At the DFT-r2SCAN level, IrRe (Pmma, No. 51) shows a calculated density of 21.98 g/cm3, a cohesion energy of 7.65 eV/atom and an electronic density of states at the Fermi level N(E$_F$) of 0.45 per eV per atom.

At the DFT-r2SCAN level, potassium hexafluoroyttrate (P2$_1$/c, No. 14) shows a calculated density of 2.88 g/cm3, an energy above the convex hull of competing phases of 22 meV per atom and a cohesion energy of 4.77 eV/atom.